beryllium telluride (110) [F-43m] on top of Ba2ZnO3(001) [C2/c], fit 2 was studied in r2SCAN+rVV10 with HSE06 band edges, where its band offset VBM(BeTe) − VBM(Ba2ZnO3) equals 2.19 eV and its band offset CBM(BeTe) − CBM(Ba2ZnO3) equals 0.106 eV.

Within r2SCAN+rVV10 with HSE06 band edges, Ca3AsN(100) [Pnma] on top of gallium phosphide (110) [F-43m] is found to have a band offset VBM(Ca3AsN) − VBM(GaP) of 0.726 eV and a band offset CBM(Ca3AsN) − CBM(GaP) of 0.144 eV.

Within r2SCAN+rVV10 with HSE06 band edges, P-42m AgIn5Se8(001) on Fd-3m Ge(110), fit 2 is found to have a band offset VBM(AgIn5Se8) − VBM(Ge) of -0.338 eV and a band offset CBM(AgIn5Se8) − CBM(Ge) of 0.172 eV.

Within r2SCAN+rVV10 with HSE06 band edges, lanthanum oxide (0001) [P-3m1] on top of hafnium silicate (100) [I41/amd] is found to have a band offset VBM(La2O3) − VBM(HfSiO4) of 1.15 eV and a band offset CBM(La2O3) − CBM(HfSiO4) of -0.861 eV.

Within r2SCAN+rVV10 with HSE06 band edges, CaZn2As2(10-11) [P-3m1] on top of indium phosphide (110) [F-43m], fit 3 is found to have a band offset VBM(CaZn2As2) − VBM(InP) of 0.952 eV and a band offset CBM(CaZn2As2) − CBM(InP) of 0.784 eV.

Within r2SCAN+rVV10 with HSE06 band edges, molybdenum ditelluride (0001) [P63/mmc] on top of RbPrSe2(10-14) [R-3m] (remark: 4f levels left out) is found to have a band offset VBM(MoTe2) − VBM(RbPrSe2) of 0.0429 eV and a band offset CBM(MoTe2) − CBM(RbPrSe2) of -1.26 eV.

silicon triboride (010) [Imma] on top of copper indium diselenide (101) [I-42d] was studied in r2SCAN+rVV10 with HSE06 band edges, where its band offset VBM(SiB3) − VBM(CuInSe2) equals -0.900 eV and its band offset CBM(SiB3) − CBM(CuInSe2) equals 0.548 eV.

Within r2SCAN+rVV10 with HSE06 band edges, RbLuO2(10-14) [R-3m] on top of cadmium selenide (110) [F-43m] is found to have a band offset VBM(RbLuO2) − VBM(CdSe) of -0.915 eV and a band offset CBM(RbLuO2) − CBM(CdSe) of 2.86 eV.

yttrium nitride (100) [Fm-3m] on top of cadmium sulfide (10-10) [P63mc], fit 2 was studied in r2SCAN+rVV10 with HSE06 band edges, where its band offset VBM(YN) − VBM(CdS) equals 0.686 eV and its band offset CBM(YN) − CBM(CdS) equals -0.440 eV.

Within r2SCAN+rVV10 with HSE06 band edges, F-43m CdTe(110) on I41/a CaZnF4(101) is found to have a band offset VBM(CdTe) − VBM(CaZnF4) of 4.85 eV and a band offset CBM(CdTe) − CBM(CaZnF4) of -1.68 eV.

Within r2SCAN+rVV10 with HSE06 band edges, potassium trisulfide (100) [Cmc21] on top of silicon(100) [Fd-3m] is found to have a band offset VBM(K2S3) − VBM(Si) of -0.823 eV and a band offset CBM(K2S3) − CBM(Si) of 0.428 eV.

Ca5P3O12F(11-20) [P63/m] on top of HZO(101) [P-1] [baddeleyite (-101)] was studied in r2SCAN+rVV10 with HSE06 band edges, where its band offset VBM(Ca5P3O12F) − VBM(HfZrO4) equals -0.554 eV and its band offset CBM(Ca5P3O12F) − CBM(HfZrO4) equals 1.62 eV.

barium hydride bromide (101) [P4/nmm] on top of ruthenium diantimonide (110) [Pnnm], fit 2 was studied in r2SCAN+rVV10 with HSE06 band edges, where its band offset VBM(BaHBr) − VBM(RuSb2) equals -1.67 eV and its band offset CBM(BaHBr) − CBM(RuSb2) equals 1.89 eV.

I-42m Cu2CdGeSe4(001) on P63/mmc MoSe2(0001) was studied in r2SCAN+rVV10 with HSE06 band edges, where its band offset VBM(Cu2CdGeSe4) − VBM(MoSe2) equals 0.423 eV and its band offset CBM(Cu2CdGeSe4) − CBM(MoSe2) equals -0.151 eV.

lithium cyanamide (101) [I4/mmm] on top of titanium dioxide (101) [P42/mnm] was studied in r2SCAN+rVV10 with HSE06 band edges, where its band offset VBM(Li2CN2) − VBM(TiO2) equals 0.711 eV and its band offset CBM(Li2CN2) − CBM(TiO2) equals 2.25 eV.

I4/mmm Ba2SnO4(001) on I41/amd ZrSiO4(110) was studied in r2SCAN+rVV10 with HSE06 band edges, where its band offset VBM(Ba2SnO4) − VBM(ZrSiO4) equals 1.49 eV and its band offset CBM(Ba2SnO4) − CBM(ZrSiO4) equals -0.577 eV.

gadolinium indate (11-20) [P63cm] on top of copper gallium diselenide (101) [I-42d] was studied in r2SCAN+rVV10 with HSE06 band edges (remark: 4f levels left out), where its band offset VBM(GdInO3) − VBM(CuGaSe2) equals -1.86 eV and its band offset CBM(GdInO3) − CBM(CuGaSe2) equals 0.314 eV.

I4/mmm CaO2(001) on P21/c ZrO2(11-1) was studied in r2SCAN+rVV10 with HSE06 band edges, where its band offset VBM(CaO2) − VBM(ZrO2) equals 0.589 eV and its band offset CBM(CaO2) − CBM(ZrO2) equals 0.497 eV.

neodymium orthoborate (101) [Pnma] on top of alumina(01-12) [R-3c] was studied in r2SCAN+rVV10 with HSE06 band edges (remark: 4f levels left out), where its band offset VBM(NdBO3) − VBM(Al2O3) equals -0.304 eV and its band offset CBM(NdBO3) − CBM(Al2O3) equals -2.08 eV.

LaAsTe(001) [Pnma] on top of yttrium oxyfluoride (0001) [R-3m] was studied in r2SCAN+rVV10 with HSE06 band edges, where its band offset VBM(LaAsTe) − VBM(YOF) equals 4.37 eV and its band offset CBM(LaAsTe) − CBM(YOF) equals -1.84 eV.

Within r2SCAN+rVV10 with HSE06 band edges, C2/c ZnSiO3(110) on P63mc ZnO(10-10) is found to have a band offset VBM(ZnSiO3) − VBM(ZnO) of -1.64 eV and a band offset CBM(ZnSiO3) − CBM(ZnO) of 1.39 eV.

Within r2SCAN+rVV10 with HSE06 band edges, indium arsenide (110) [F-43m] on top of cadmium selenide (110) [F-43m] is found to have a band offset VBM(InAs) − VBM(CdSe) of 0.809 eV and a band offset CBM(InAs) − CBM(CdSe) of -0.290 eV.

Within r2SCAN+rVV10 with HSE06 band edges, yttrium oxyfluoride (0001) [R-3m] on top of tin dioxide (100) [P42/mnm] is found to have a band offset VBM(YOF) − VBM(SnO2) of 0.613 eV and a band offset CBM(YOF) − CBM(SnO2) of 4.42 eV.

Within r2SCAN+rVV10 with HSE06 band edges, Fm-3m SrO(100) on P63/mmc Sc2O2S(0001) is found to have a band offset VBM(SrO) − VBM(Sc2O2S) of -0.253 eV and a band offset CBM(SrO) − CBM(Sc2O2S) of 1.28 eV.

MgSe2(100) [Pa-3] on top of potassium magnesium fluoride (100) [Pm-3m] was studied in r2SCAN+rVV10 with HSE06 band edges, where its band offset VBM(MgSe2) − VBM(KMgF3) equals 4.54 eV and its band offset CBM(MgSe2) − CBM(KMgF3) equals -2.59 eV.

lead sulfide (100) [Fm-3m] on top of zirconia(111) [Fm-3m] was studied in r2SCAN+rVV10 with HSE06 band edges, where its band offset VBM(PbS) − VBM(ZrO2) equals 2.70 eV and its band offset CBM(PbS) − CBM(ZrO2) equals -1.85 eV.

Within r2SCAN+rVV10 with HSE06 band edges, silver iodide (111)B [F-43m] on top of molybdenum ditelluride (0001) [P63/mmc] is found to have a band offset VBM(AgI) − VBM(MoTe2) of -0.309 eV and a band offset CBM(AgI) − CBM(MoTe2) of 0.759 eV.

Within r2SCAN+rVV10 with HSE06 band edges, strontium selenide (100) [Fm-3m] on top of rubidium hydride (100) [Fm-3m] is found to have a band offset VBM(SrSe) − VBM(RbH) of 0.104 eV and a band offset CBM(SrSe) − CBM(RbH) of -0.858 eV.

Within r2SCAN+rVV10 with HSE06 band edges, gallium selenide (0001) [P-6m2] on top of erbium oxyselenide (0001) [P-3m1] (remark: 4f levels left out) is found to have a band offset VBM(GaSe) − VBM(Er2O2Se) of -1.05 eV and a band offset CBM(GaSe) − CBM(Er2O2Se) of -2.25 eV.

cobalt(II,III) oxide (110) [Fd-3m] on top of Ga2AsP(100) [P-4m2] [zincblende (110)] was studied in r2SCAN+rVV10 with HSE06 band edges, where its band offset VBM(Co3O4) − VBM(Ga2AsP) equals -1.64 eV and its band offset CBM(Co3O4) − CBM(Ga2AsP) equals -0.200 eV.

SrZnF4(001) [I41/a] on top of molybdenum disulfide (0001) [P63/mmc], fit 2 was studied in r2SCAN+rVV10 with HSE06 band edges, where its band offset VBM(SrZnF4) − VBM(MoS2) equals -4.10 eV and its band offset CBM(SrZnF4) − CBM(MoS2) equals 2.11 eV.

Within r2SCAN+rVV10 with HSE06 band edges, potassium fluoride (100) [Fm-3m] on top of germanium selenide (001) [Pnma] is found to have a band offset VBM(KF) − VBM(GeSe) of -3.52 eV and a band offset CBM(KF) − CBM(GeSe) of 3.55 eV.